DFT results

At the r2SCAN meta-GGA level, an O atom (bonded to 1 In, 1 Ga and 1 Zn; 3.55 Å from the defect) at an O vacancy (charge 0; the missing O was bonded to 1 In, 1 Ga and 1 Zn; nearest metals Ga at 1.5 Å, Zn at 1.7 Å, In at 2.3 Å, Zn at 3.0 Å and Zn at 3.2 Å) in reduced-density amorphous InGaZnO₄ (ρ = 5.24 g cm⁻³) (remark: such values missed their lab check; a learned potential made the glass; the structure isn't a minimum in HSE06) shows a ¹⁷O quadrupolar coupling constant C_Q of -3.86 MHz and a quadrupolar asymmetry parameter η_Q of 0.74.

At the RPBE at r2SCAN's lattice level, Mg on the Si site (Mg_Si) in β-silicon nitride (charge 0, Cs symmetry, local vibrational mode: the 3rd highest of 6, mostly of atoms other than the defect's Mg, in a phonon gap) (remark: its lab check passed, but had no case like this) shows a harmonic frequency ω of 829 1/cm.

According to r2SCAN meta-GGA, a Si–vacancy defect pair (Si_Hf–Va_O) in baddeleyite-type hafnium oxide (charge +2, at a 3-fold site of O and a 4-fold site of O, C1 symmetry, local vibrational mode: the 2nd highest of 2) (remark: may lie within the host's longitudinal optical band) has a fraction of the mode's kinetic energy localized on the defect's Si atom of 0.28, a KE(O)/KE(mode) for O at 1.67 Å from defect Si (higher ratio of 2 such atoms) of 0.22, a kinetic energy distribution (KED) fraction for the more weakly contributing of 2 O atoms located 1.67 Å from the defect Si of 0.16, a fractional contribution to the kinetic energy of the mode from one oxygen atom located 1.69 Å from the defect silicon of 0.10 and a fractional contribution to the kinetic energy of the mode from one oxygen atom located 1.70 Å from the defect silicon of 0.02.

According to CCSD(T)//ωB97X-D3(BJ), the F⁻ + CF₃C(O)CF₂⁺ ion-pair channel of gas-phase (CF₃)₂CO under electron impact (parent molecule: hexafluoroacetone) (remark: not checked against measurements) has a 0 K thermochemical threshold energy of 10.95 eV.

At the rev-vdW-DF2//r2SCAN+rVV10 level, the removal of one surface atom as Ir(g) on N-covered Ir(111) at a coverage of 5.2 N atoms/nm², starting from the clean surface (cell area 0.76 nm²) (remark: not checked against measurements; an upper bound) shows a lowest removal energy found among the sites, with any ligands supplied by the surface of 8.94 eV.

At the DFT (PBEsol) level, wurtzite AlN co-doped with Mg (25% of cation sites) and Ta (12.5% of cation sites) (film orientation (0001), 0% biaxial strain, single quasi-random Al₃₀Mg₁₂Ta₆N₄₈ supercell, mono-domain) (remark: not checked against measurements) shows a C11 of 286 GPa, a C12 of 126 GPa, a C13 of 110 GPa, a C33 of 210 GPa and a C44 of 86 GPa.

According to r2SCAN ΔSCF on r2SCAN+rVV10 geometries, an O atom (in C3H7O; bonded to C, and to Si of the surface) of reacted acetone (turned into C3H7O (with H from the slab, on Si)) on Si(100)-(2×1), with one H on each dimer atom (coverage 0.85 per nm²) (remark: not checked against measurements; other products may be lower) has a core-level O 1s binding-energy shift (relative to O bonded to C in gaseous acetone) of -1.70 eV, an initial-state part of the O 1s shift (relative to O bonded to C in gaseous acetone) of 0.63 eV and a final-state (screening) part of the O 1s shift (relative to O bonded to C in gaseous acetone) of -2.33 eV.

At the r2SCAN meta-GGA level, an unsupported (0001) film with a thickness of 2.99 nm, made of ruthenium (P6₃/mmc, hexagonal) (14 atomic layers thick, top surface covered by an ordered nitrogen overlayer at 7.9 atoms nm⁻²) shows a N height above the topmost atom of the film of 1.05 Å and a closest contact distance from adsorbed nitrogen to any ruthenium atom of 1.89 Å.

At the scalar-relativistic ωB97M-V level, the calcium–tungsten neutral-atom pair in isolation (lowest state found, impact parameter b = 0, vs. E_cm) (remark: not checked against measurements; lacks spin-orbit coupling, which matters here) shows a turning-point distance for a collision energy of 1 eV of 2.190 Å, a turning-point distance for a collision energy of 3 eV of 1.888 Å, a turning-point distance for a collision energy of 10 eV of 1.596 Å, a turning-point distance for a collision energy of 30 eV of 1.356 Å and a turning-point distance for a collision energy of 100 eV of 1.077 Å.

According to transition-state theory on rev-vdW-DF2//r2SCAN+rVV10, the reaction CH3(g) + H* → CH4(g) (abstraction by a radical) at a surface Si atom on H-covered 3C-SiC(001)-2×1 (surface supercell of 1.52 nm²) (remark: r2SCAN+rVV10 missed its lab check on barriers) has a log10(rate/s⁻¹) per free site from the gas at 1 Torr, 1100 °C of 4.2, a log10(rate/s⁻¹) per free site from the gas at 1 Torr, 1350 °C of 4.3 and a log10(rate/s⁻¹) per free site from the gas at 1 Torr, 1600 °C of 4.4.

At the scalar-relativistic Hartree-Fock level, an isolated pair of neutral O and Si atoms (lowest electronic state found, head-on collision, by centre-of-mass energy) (remark: not checked against measurements) shows a turning-point distance for a collision energy of 1 eV of 1.180 Å, a turning-point distance for a collision energy of 3 eV of 1.147 Å, a turning-point distance for a collision energy of 10 eV of 1.064 Å, a turning-point distance for a collision energy of 30 eV of 0.937 Å, a turning-point distance for a collision energy of 100 eV of 0.734 Å and a turning-point distance for a collision energy of 300 eV of 0.500 Å.

According to PBEsol ΔSCF on HSE06 geometries, a Zn atom (bonded to 4 O at 1.91 to 2.10 Å; 2.7 Å from the defect's centre; 0.4 Å into the amorphous InGaZnO4 from the interface) at an O vacancy with added 2 H (charge +4; 0.8 Å into the amorphous SiO2 from the interface) in a stack of amorphous InGaZnO₄ with an amorphous SiO₂ overlayer (remark: atoms' shifts narrowly missed their lab check; one small model of the interface; includes a wider rearrangement of the stack; the passivant doesn't stay bonded at the defect) has an E_B − ⟨E_B⟩ for Zn 2p (average taken inside the amorphous InGaZnO₄ without the defect) of 1.10 eV, a zinc 2p chemical shift excluding final-state screening, referred to the average photoemission line inside the amorphous InGaZnO₄ film without the defect of 0.88 eV and a screening contribution to the Zn 2p binding-energy shift with respect to the average inside the a-InGaZnO₄ without the defect of 0.22 eV.

According to HSE06 hybrid DFT, a-In-Ga-Zn-O (In:Ga:Zn = 1:3:6) containing an H_i defect (mean over 4 sites with 1 In + 1 Zn around the site, Fermi level at the conduction band minimum, against ½H2) (remark: a learned potential made the glass; not checked against measurements) has a formation energy in charge state -1 (hydride configurations only for charge -1) of 0.56 eV.

According to r2SCAN on r2SCAN+rVV10 geometries, a surface Al atom (bonded to 7 Al, and to O of the adsorbate; 0.3 Å above the adsorbate-free surface's top heavy atom) beside intact adsorbed acetylacetone (enol) on adsorbate-free Al(111) (surface coverage 0.91 nm⁻²) has a Bader atomic charge q(Al) in the electronic ground state of 0.55 e and a q_Bader(Al) with the core hole (hole charge included) of -0.65 e.

At the ωB97M-V/SMD//B3LYP-D4 level, the reaction of HF(aq) with the low-k SiOCH model cluster Si(OSiH₃)₂(CH₃)-OSiH₃ that cleaves the Si–O bond (3 extra explicit H2O, [etchant] = 1 M, associative pathway) (remark: this method missed its lab check; in ωB97M-V/SMD it lies below a neighboring minimum, so is no barrier from that side) shows a Gibbs energy of the Si–O cleavage/H-transfer transition state TS2 at 25 °C relative to the reactants at infinite separation of 61.3 kJ mol⁻¹.

According to r2SCAN on r2SCAN+rVV10 geometries, a surface Al atom (bonded to 3 N, and to Cl of the adsorbate; 1.8 Å below the adsorbate-free surface's top heavy atom) beside reacted SiCl4 (split into Cl3Si (on F) and Cl (on Al)) on AlN(0001) with 0.75 F per top-layer Al atom (surface coverage 1.00 nm⁻²) (remark: the slab has an unscreened polarization field; other products may be lower) has a Bader atomic charge q(Al) in the electronic ground state of 2.40 e and a q_Bader(Al) with the core hole (hole charge included) of 2.59 e.

According to B2GP-PLYP-D3(BJ)//ωB97X-D3(BJ), the gas-phase dissociation Ir(Me-amd)(cod) → Ir(Me-amd) + cod (Me-amd: N,N'-dimethylacetamidinato, cod: 1,5-cyclooctadiene) (remark: not checked against measurements) has a dissociation energy at 0 K of 5.32 eV.

At the r2SCAN-D4//ωB97X-D3(BJ) level, gas-phase SiCl₃⁺ production via e⁻ + SiCl₃(OSiH₃) → SiCl₃⁺ + SiH₃O + 2e⁻ (remark: not checked against measurements) shows a 0 K thermochemical threshold energy of 13.41 eV.

At the ωB97M-V/SMD//B3LYP-D4 level, Si-Si bond cleavage by aqueous HF in the SiH₂(OH)-Si(GeH₃)₃ cluster model of SiGe (3 extra explicit H2O, [etchant] = 1 M, associative pathway) (remark: this method missed its lab check) shows a complexation free energy at 25 °C (reactant complex minus separated reactants) of 21.7 kJ mol⁻¹, a ΔG‡(TS1) relative to separated reactants (Si–F formation + 2 H transfers, 25 °C) of 55.7 kJ mol⁻¹, a free-energy difference at 25 °C (first intermediate, an adduct, minus separated reactants) of 49.6 kJ mol⁻¹, a ΔG(TS2, Si–Si cleavage) vs. separated reactants at 25 °C of 61.5 kJ mol⁻¹, a Gibbs energy of the 2nd intermediate with respect to the infinitely separated reactants at 25 °C (bond ruptured, new group attached to the centre) of 53.2 kJ mol⁻¹ and a free energy of the third transition state (2 hydrogen transfers) relative to the isolated reactants at 25 °C of 55.5 kJ mol⁻¹.

According to harmonic transition-state theory on r2SCAN+rVV10//rev-vdW-DF2, the reaction EtCpH* → (EtCp)* + H* on Mo(110) (EtCpH: 1-ethylcyclopentadiene) (remark: the same calculation in rev-vdW-DF2 missed its lab check on barriers) has a log10 of the forward rate constant in s⁻¹ at 200 °C of 11.3, a log10 of the forward rate constant in s⁻¹ at 300 °C of 11.6, a log10 of the forward rate constant in s⁻¹ at 400 °C of 11.9, a log10 of the reverse rate constant in s⁻¹ at 300 °C, per site at unit coverages of 3.5 and a reactive sticking coefficient at 300 °C (log10) of 0.0.

According to ωB97M-V//r2SCAN+rVV10, the reaction Hf* + 4 F* + 4 CH4(g) → Hf vacancy + Hf(CH3)4(g) + 4 HF(g) at a top Hf atom (originally bonded to 6 F) on HfF4(100) (1.52 nm² cell) (remark: r2SCAN+rVV10 missed its lab check on which materials etch) has an overall reaction energy, normalised to the number of atoms removed of 13.27 eV.

According to HSE06 on r2SCAN geometries, an O atom (bonded to 1 In and 3 Zn; 2.78 Å from the defect) at an O vacancy (charge +2; the missing O was bonded to 1 In and 3 Zn; nearest metals Zn at 2.1 Å, In at 2.2 Å, Zn at 2.3 Å, Zn at 2.4 Å and In at 3.4 Å) in In-Zn-O in the amorphous phase (In:Zn at. ratio 1:3) (remark: such values missed their lab check; a learned potential made the glass; includes a lasting rearrangement of the glass) has a ¹⁷O quadrupolar coupling constant C_Q of -2.32 MHz.

At the transition-state theory on ωB97M-V//PBE0-D3(BJ) level, the gas-phase reaction Zr(nPr)(OMe)3 → ZrH(OMe)3 + propene (remark: not checked against measurements) shows a log10 of the high-pressure-limit rate constant in s⁻¹ at 200 °C of -1.4, a log10 of the high-pressure-limit rate constant in s⁻¹ at 300 °C of 1.1 and a log10 of the high-pressure-limit rate constant in s⁻¹ at 400 °C of 2.9.

According to HSE06 hybrid DFT, V_O–N complex near the a-HfO₂/a-In₃GaZn₂O₈ interface (0.5 Å deep in a-In₃GaZn₂O₈, measured from interface 1) (remark: one site in one model) has a net spin magnetic moment in charge state +2 of 1 μB, a distance from the N atom to its nearest bonded neighbor, O, in the +2 charge state of 1.302 Å, an IAO partial charge on N (charge state +2) of -0.49 e and a maximum Hirshfeld spin moment on a single atom (N), charge state +2 of 0.45 μB.